Calculated properties

At the PBEsol on HSE06 geometries level, the N-N pair (N_O–N_O) in monoclinic zirconia (charge -1, spin 1/2, on the O site with 4 Zr at a mean 2.21 Å and the O site with 4 Zr at a mean 2.21 Å, about Ci symmetry) (remark: this charge is never the stable one) shows a total spin-up minus spin-down population of the N atoms of 0.77 electrons, a total spin-up minus spin-down population of the O atoms of 0.16 electrons and a total spin-up minus spin-down population of the Zr atoms of 0.07 electrons.
At the DFT-r2SCAN level, a Zn atom (bonded to 3 O and 1 H; to 4 O without the defect; 1.81 Å from the defect) at an O vacancy holding one H (charge +1; as H on metal; the missing O was bonded to 1 Ga and 2 Zn; nearest metals Ga at 1.8 Å, Zn at 2.1 Å, Zn at 2.8 Å, Zn at 3.2 Å and Zn at 3.3 Å) in amorphous InGaZnO_x (In/Ga/Zn molar ratio 1/1/4) (remark: such values missed their lab check; a learned potential made the glass) shows a ⁶⁷Zn C_Q of 18.6 MHz and an electric field gradient asymmetry parameter of 0.50.
At the BEEF-vdW on rev-vdW-DF2 geometries level, an ordered monolayer of the carboxylic acid C12H25NO2 (R-COOH → RCOO* + ½ H2, R = 11-aminoundecyl) on clean Ni(111) single-crystal surface (5.5 molecules per nm², 2 per cell) (remark: not checked against measurements; uncertain by about 0.2 μB) shows a change in slab spin moment due to the molecular overlayer (ferromagnetic state) of 0.2 μB per molecule.
At the ωB97M-V//r2SCAN+rVV10 level, HBr-adsorbed slab of hydroxylated tetragonal SrTiO₃(001), SrO-ended, with 3.3/nm² OH bridging pairs of Sr and 3.3/nm² lattice OH (coverage 0.83 per nm², reacted: split into Br (on Sr) and H (on O), 1 Br-H bond opened) (remark: not checked against measurements; the real surface's reconstruction is left out; the surface is metastable, as it has a lower form; other products may be lower) shows an adsorption energy with surface reaction, referenced to the gas-phase molecule (exothermic negative) of -2.31 eV.
At the ωB97M-V/SMD//B3LYP-D4 level, the aqueous cleavage of the Si-O bond of Si(NH2)(OH)2-OSiH3 (a cluster model of silicon oxynitride) by H2F3⁻ (3 further explicit waters, etchant at 1 mol/L, associative path) (remark: this method missed its lab check) shows a ΔG(INT3, adduct) vs. separated reactants at 25 °C of -31.3 kJ mol⁻¹, a G_rel of the 4th TS (Si–O bond-breaking step, 25 °C, separated reactants as reference) of -12.6 kJ mol⁻¹ and a Gibbs energy ΔG of the post-reactive complex relative to the reactants at infinite separation (25 °C) of -45.0 kJ mol⁻¹.
According to harmonic transition-state theory on r2SCAN+rVV10//rev-vdW-DF2, the surface step MoCl₄* + Si* ⟶ MoCl₃* + SiCl* on Mo₅Si₃(110) terminated by Si (remark: the same calculation in rev-vdW-DF2 missed its lab check on barriers; a bond is so stretched that an adsorbate may be little more than its pieces; the barrier may be far too high, as the path may not begin at the reactant's lowest pose; the path may not begin at the reactant's pose) has a common logarithm of the rate constant of the forward reaction in s⁻¹ per site, at 200 °C and unit coverages of 3.4, a common logarithm of the rate constant of the forward reaction in s⁻¹ per site, at 300 °C and unit coverages of 5.1 and a common logarithm of the rate constant of the forward reaction in s⁻¹ per site, at 400 °C and unit coverages of 6.4.
According to rev-vdW-DF2, cyclo[CCHCHCHCH] adsorbed on Al/Cu-terminated θ-CuAl₂(101) has a q_ads (Bader) of -1.31 e, a ΔWF on adsorption, 1.41 nm² per adsorbate of -0.07 eV and a highest adsorbate normal-mode frequency (harmonic approximation) of 3127 cm-1.
According to RPBE, diffusion of the interstitial C along the coincidence interface of Si-terminated CoSi2(111) with bcc Ta(110) (matched at 5:8 surface cells, rotated by 24.7°, Ta strained by 0.5% and -1.5%) (remark: the same calculation in r2SCAN missed its lab check; an idealized interface; the defect probably lies lower away from the interface; the defect's lowest form includes an antisite, and might come apart; some host atoms leave their sites in the lowest form) has a lowest activation energy for migration along the boundary minus that in the bulk of 0.03 eV and a migration barrier in the easiest direction minus the bulk's, plus the segregation energy of -2.93 eV.
According to TASK on r2SCAN geometries, the P-4m2 phase of Si₃Ge with bismuth substituted for 1.56% of its germanium atoms (1.9×10²⁰ dopants per cm³) (ordered alloy, periodic array of neutral dopants, at the undoped r2SCAN lattice, no spin-orbit coupling) (remark: not checked against measurements) has a free-electron-to-donor ratio n/ND of 1.
According to RPBE, an intact Si-O bond near the interface of m-HfO₂(001) on amorphous SiO₂ (0.6 Å into the amorphous SiO2 from interface 1, total charge 0, reaction: Si-O + NH3 → Si-NH2 + H-O) (remark: one path at one site in one model; the bonds that change differ from those named; more than one step, with one saddle converged; not checked against measurements) has a transition-state energy relative to the isolated neutral site and gas-phase NH₃ of 2.04 eV.
At the HSE06 on r2SCAN geometries level, helium interstitial at an a-type edge dislocation threading along [0001] in silicon carbide in P6₃mc (4H polytype, Burgers vector 1/3⟨11-20⟩, line along [0001], glide plane (1-100), lowest core structure found, one defect per 10.1 Å of line) (remark: not checked against measurements) shows a stable q (core site, EF − EV = Eg/2) of 0.00 e, a lowest-formation-energy charge state in the bulk crystal, EF at midgap of 0.00 e and a charge transition level ε(0/-1) at the dislocation core, relative to the bulk VBM of 1.85 eV.
According to r2SCAN on HSE06 geometries, the Mg-vacancy pair (Mg_B–V_N) in hexagonal boron nitride (at the measured lattice, charge +1, spin 1/2, about Cs symmetry, nucleus: B with 3 N at 1.42 to 1.47 Å, 1.42 Å from the atom with the most spin, mean of 2 alike) has a boron-11 quadrupole coupling constant (QCC) of 3.67 MHz and a net unpaired spin inside the atomic Voronoi polyhedron of 0.011 electrons.
At the DD-PBE0 on HSE06 geometries level, the F-Fe pair (F_N–Fe_Ga) in gallium nitride (charge +2, spin 5/2, about Cs symmetry, nucleus: Fe with 3 N at 1.91 to 1.92 Å and 1 F at 2.10 Å, part of the defect and with the most spin) (remark: transition-metal guests' couplings missed their lab check; the orbital term is left out, and may be large) shows an isotropic hyperfine constant a of iron-57 of -6.72 MHz and an iron-57 axial hyperfine constant (A∥ − A_iso)/2 of -0.17 MHz.
At the r2SCAN on HSE06 geometries level, the Al-N pair (Al_Hf–N_O) in ordered Hf₀.₅Zr₀.₅O₂ in Pc (polar orthorhombic phase, Hf and Zr in alternate (001) planes, charge -1, spin 1/2, on the O site with 2 Hf and 1 Zr at a mean 2.11 Å, about C1 symmetry, nucleus: Zr with 6 O at 2.01 to 2.34 Å and 1 N at 2.25 Å, 2.25 Å from the atom with the most spin) (remark: this charge is never the stable one) shows a ⁹¹Zr nuclear quadrupole coupling constant (NQCC) of 26.0 MHz and a net unpaired spin inside the atomic Voronoi polyhedron of -0.006 electrons.
At the harmonic transition-state theory on optB88-vdW//rev-vdW-DF2 level, the reaction Ti(CH3)2Cp2* + H* → Ti(CH3)Cp2* + CH4* on Si-terminated C49-TiSi2(021) (axes a < c < b) (remark: the same calculation in rev-vdW-DF2 missed its lab check on barriers; the saddle is only one stage's, and another may be higher; the barrier may be far too high, as the path may not begin at the reactant's lowest pose; DFT didn't follow the whole path) shows a common logarithm of the rate constant of the forward reaction in s⁻¹ per site, at 200 °C and unit coverages of -0.3, a common logarithm of the rate constant of the forward reaction in s⁻¹ per site, at 300 °C and unit coverages of 2.2, a common logarithm of the rate constant of the forward reaction in s⁻¹ per site, at 400 °C and unit coverages of 4.0 and a log10 of the reverse rate constant in s⁻¹ at 300 °C, per site at unit coverages of -1.2.
At the r2SCAN on HSE06 geometries level, the Nb-Sn pair (Nb_Hf–Sn_Hf) in monoclinic hafnium oxide in P2₁/c (charge 0, spin 1/2, about C1 symmetry, nucleus: O with 1 Nb at 2.16 Å and 3 Hf at 2.16 to 2.26 Å, 2.16 Å from the atom with the most spin) shows a CQ(¹⁷O) of -1.06 MHz and a net unpaired spin inside the atomic Voronoi polyhedron of 0.038 electrons.
According to r2SCAN+rVV10 on rev-vdW-DF2 geometries, an ordered monolayer of the phosphonic acid C7H9O3P (R-PO(OH)2 → RPO3H* + ½ H2, R = benzyl) on clean Ag(111) single-crystal surface (3.47 molecules per nm², 1 per cell) (remark: not checked against measurements) has an energy change per molecule on reaction of the gas with the uncoated surface (negative if energy is released) of -1.79 eV and a work function Φ of the uncoated substrate of 4.57 eV.
At the CCSD(T)//ωB97X-D3(BJ) level, the gas-phase ion-pair formation e⁻ + SeCl(NEt2) → Se(NEt2)⁺ + Cl⁻ + e⁻ (remark: not checked against measurements) shows a 0 K thermochemical threshold energy of 6.39 eV.
At the HSE06 on r2SCAN geometries level, an O atom (bonded to 3 In at 2.00 to 2.21 Å) in amorphous In-Zn mixed oxide with a molar In-to-Zn ratio of 5:1 (defect-free, quenched sample 5) (remark: such values missed their lab check; a learned potential made the glass) shows an oxygen-17 quadrupolar coupling C_Q of 4.65 MHz.
According to DFT-PBEsol, a single Mg adatom at a B step (with a triangular microfacet) of Hf(0001) has a distance to the nearest Hf atom at the step's foot of 3.03 Å and an absolute Hirshfeld spin moment at the foot of the step of 0.00 Bohr magnetons.
According to ωB97M-V/C-PCM//B3LYP-D4, the aqueous cleavage of the Si-As bond of SiH2(OH)-AsH2 (a cluster model of arsenic-doped silicon) by F⁻ with NH4⁺ (3 further explicit waters, etchant at 1 mol/L, its parts already together, associative path) (remark: this method missed its lab check) has a Gibbs energy ΔG of the post-reactive complex relative to the reactants at infinite separation (25 °C) of -36.9 kJ mol⁻¹.
At the r2SCAN ΔSCF level, the B-vacancy pair (B_Mg–V_O) in magnesium oxide (charge +3, atom: Mg with 5 O at 1.96 to 2.18 Å, 2.3 Å from the defect) (remark: such values missed their lab check, which had only other elements; the frozen core may make Mg's shifts 10 to 20% too large) shows a Mg 2p XPS chemical shift relative to the defect-free host of 1.67 eV, a Mg 2p initial-state CLS vs. defect-free bulk of 1.67 eV and a final-state relaxation contribution to the Mg 2p BE shift from the perfect-lattice value of 0.00 eV.
According to DFT-r2SCAN, a Ga atom (neighbours O at 1.90, 1.91, 1.93 and 1.94 Å; H at 1.71 Å; nearest metal Ga at 2.84 Å; 1.71 Å from the defect) at an O vacancy with one H 2.9 Å away (charge -1; as H on metal; the missing O was bonded to 4 Ga; the metals nearest to the vacant site are Ga at 1.4 Å, Ga at 1.5 Å, Ga at 2.4 Å, Ga at 3.5 Å and Ga at 3.8 Å) in amorphous In-Ga mixed oxide with a molar In-to-Ga ratio of 1:5 (remark: such values missed their lab check; a learned potential made the glass; metals trap two of the electrons, and in HSE06 such forms are almost never as stable as charge +1; the sign means little, as η is near 1) has a C_Q(⁷¹Ga) of -16.9 MHz and an electric field gradient asymmetry parameter of 0.90.
According to HSE06 on r2SCAN geometries, a metal with a share of the trapped electrons at an O vacancy (charge 0) in amorphous In-Ga oxide (In:Ga = 1:1) (remark: such values missed their lab check; a learned potential made the glass; some sites may ionize in a larger cell; some sites aren't minima in HSE06; some sites include a lasting rearrangement of the glass) has a mean absolute ⁷¹Ga quadrupolar coupling constant C_Q over 30 sites where that atom is Ga of 19.3 MHz, a minimum absolute ⁷¹Ga quadrupolar coupling constant C_Q among 30 sites where that atom is Ga of 9.8 MHz, a maximum absolute ⁷¹Ga quadrupolar coupling constant C_Q among 30 sites where that atom is Ga of 40.2 MHz, a 1σ scatter in the magnitude of C_Q(⁷¹Ga) over 30 sites occupied by Ga of 5.8 MHz, a mean abs. C_Q(⁷¹Ga), 24 GaO_3 sites of 20.0 MHz and a mean abs. C_Q(⁷¹Ga), 6 GaO_4 sites of 16.7 MHz.